Simulation summary

- La2RhZn (space group P21/m): r²SCAN mean Bader basin volume (La) 25.3 Å³, mean Bader basin volume (Rh) 27.8 Å³, mean Bader basin volume (Zn) 25.0 Å³